Computed values

Crystal & Space group & Theory & Powder SHG coefficient [pm/V] & d_max for E(2ω) ∥ E(ω) [pm/V] & Miller coefficient [pm/V] \\
\hline
silver(I) sulfate & I-42m & DFT (r2SCAN) & 0.46 & 0.62 & 0.048 \\
BaAg2HfS4 & I222 & DFT (r2SCAN) & 8.22 & 11.2 & 0.061 \\